Computed values

Crystal; Space group; System; Functional; Remark; Result
InB3N3P; Amm2; at 6 gigapascals; r²SCAN; -; average DOS within approximately ±0.2 eV of the Fermi level 0.316 states/eV per atom
FeCo2Ga; Fm-3m; -; r²SCAN; -; "average DOS within approximately ±0.2 eV of the Fermi level 0.386 states/eV per atom; mean Fermi velocity ⟨vF⟩ 5.010 10⁵ m/s; spin polarization P close to the Fermi level -5.34 %; largest local spin magnetic moment μ_spin 2.915 μB"
Ag2CuAl4; R3m; ε_biax = -1% in the (0001) plane; r²SCAN; doubtful; average DOS within approximately ±0.2 eV of the Fermi level 0.262 states/eV per atom
simple cubic Si; -; ε_biax = +2.25% in the (001) plane; optB88-vdW; -; "average DOS within approximately ±0.2 eV of the Fermi level 0.470 states/eV per atom; mean Fermi velocity ⟨vF⟩ 12.61 10⁵ m/s"
Ti4CN; Cmmm; -; LAK; -; average DOS within approximately ±0.2 eV of the Fermi level 0.496 states/eV per atom
Th2FeSnN2As2; P-4m2; -; rSCAN; -; "average DOS within approximately ±0.2 eV of the Fermi level 0.199 states/eV per atom; spin polarization P close to the Fermi level -52.32 %; largest local spin magnetic moment μ_spin 2.877 μB"
Nb3Cu; Pm-3n; same cell size and shape as Nb3Au; r2SCAN-L; -; average DOS within approximately ±0.2 eV of the Fermi level 1.495 states/eV per atom
Y2FeC; Immm; ε_biax = +0.5% in the (001) plane; SOGGA; -; "average DOS within approximately ±0.2 eV of the Fermi level 0.808 states/eV per atom; mean Fermi velocity ⟨vF⟩ 2.869 10⁵ m/s; spin polarization P close to the Fermi level 5.45 %; largest local spin magnetic moment μ_spin 0.923 μB; total energy per atom referenced to zero strain 0.673 meV per atom; mean in-plane stress σ∥ (positive = tensile) 1.075 GPa"
CoRuAl; I4mm; -; LDA; -; "average DOS within approximately ±0.2 eV of the Fermi level 1.012 states/eV per atom; mean Fermi velocity ⟨vF⟩ 2.402 10⁵ m/s; spin polarization P close to the Fermi level -7.89 %; largest local spin magnetic moment μ_spin 1.292 μB; magnetocrystalline anisotropy energy (positive for an easy axis) 0.201 meV per atom; magnetocrystalline anisotropy constant K (K > 0 for an easy axis) 2.608 MJ/m³"
Ag2CuSiO4; I-4; -; GGA-PBEsol; -; "average DOS within approximately ±0.2 eV of the Fermi level 0.675 states/eV per atom; spin polarization P close to the Fermi level -76.43 %; largest local spin magnetic moment μ_spin 0.497 μB"
PdAuAg2Bi6; P2; -; GGA-PBEsol; -; average DOS within approximately ±0.2 eV of the Fermi level 0.424 states/eV per atom
V3W2; C2/m; -; HSE06; -; average DOS within approximately ±0.2 eV of the Fermi level 0.692 states/eV per atom
Sr2VO4; I4/mmm; same cell size and shape as Sr2SiO4; GGA-PBEsol; -; "average DOS within approximately ±0.2 eV of the Fermi level 0.293 states/eV per atom; spin polarization P close to the Fermi level 79.79 %; largest local spin magnetic moment μ_spin 0.721 μB"
PtNi4Al5; P4/m; ε_biax = -3% in the (001) plane; rMS-RPBEl; -; average DOS within approximately ±0.2 eV of the Fermi level 0.392 states/eV per atom
tetragonal TiIr; -; +1.6% uniaxial deformation along [110]; HSEsol; -; "average DOS within approximately ±0.2 eV of the Fermi level 0.598 states/eV per atom; mean Fermi velocity ⟨vF⟩ 5.714 10⁵ m/s; total energy per atom referenced to zero strain 2.303 meV per atom; uniaxial stress (+ tensile, − compressive) 3.162 GPa"
Au2Ag3; Immm; [010], [100] shear strain component = +5.4%; r²SCAN; -; "average DOS within approximately ±0.2 eV of the Fermi level 0.237 states/eV per atom; total energy per atom referenced to zero strain 6.515 meV per atom; σ_shear 2.178 GPa"
As2O2Se; I4/mmm; -; MS0; -; average DOS within approximately ±0.2 eV of the Fermi level 0.044 states/eV per atom
NbRh; Cmmm; -; HSE06; -; "average DOS within approximately ±0.2 eV of the Fermi level 0.647 states/eV per atom; mean Fermi velocity ⟨vF⟩ 5.342 10⁵ m/s"
V4AuAlB2; P-6m2; -; TPSS; -; average DOS within approximately ±0.2 eV of the Fermi level 0.470 states/eV per atom
BaSrMg2Si2; P4mm; -2.4% uniaxial deformation along [100]; LDA; -; "average DOS within approximately ±0.2 eV of the Fermi level 0.108 states/eV per atom; total energy per atom referenced to zero strain 3.881 meV per atom; uniaxial stress (+ tensile, − compressive) -2.023 GPa"
Pd3Al; Fm-3m; -; MS2; -; "average DOS within approximately ±0.2 eV of the Fermi level 0.395 states/eV per atom; mean Fermi velocity ⟨vF⟩ 6.221 10⁵ m/s"
RhSi2; Fm-3m; same cell size and shape as RhGe2; rSCAN; -; "average DOS within approximately ±0.2 eV of the Fermi level 0.351 states/eV per atom; mean Fermi velocity ⟨vF⟩ 7.944 10⁵ m/s"
MoCo3Si5; I-4m2; -; SCAN+rVV10; -; average DOS within approximately ±0.2 eV of the Fermi level 0.292 states/eV per atom
Sc4Co3; R-3m; -; GGA-PBEsol; -; "average DOS within approximately ±0.2 eV of the Fermi level 0.584 states/eV per atom; Hill-averaged shear modulus GH 40.26 GPa; Young's modulus (Voigt–Reuss–Hill average) 106.9 GPa; single-crystal elastic constant C11 158.0 GPa; single-crystal elastic constant C12 73.08 GPa; single-crystal elastic constant C13 84.56 GPa"